First-principles data

hydrogenated amorphous carbon with 36 atomic percent hydrogen (simulated as C₉₆H₅₄), one Cl2 molecule, most favorable site in one cell, center to nearest glass atom 1.62 Å before insertion, shortest contact after insertion 2.01 Å for Cl–H, no thermal motion
functional: r2SCAN+rVV10
remark: the glass is a bond-switching model; for the intact gas, which may also react with the glass
sum of the net Bader charges of the molecule's atoms: -0.22 e
bond length r of the molecule: 2.051 Å
displacement of the most displaced atom of the amorphous host: 0.77 Å
distortion energy of the glass matrix: 0.77 eV

W cluster of 4 atoms on θ-TaN(0001) with the next N layer fully replaced by NH, adsorbed without reacting with the surface
functional: r2SCAN+rVV10
remark: this method missed its lab check; rests on an intact structure that is metastable against reacting with the surface; the program warned about an electronic state; the slab's magnetism may be an artefact; an idealized termination; the flat form isn't level
energy of the heaped or upright form less the flat-lying form: -3.34 eV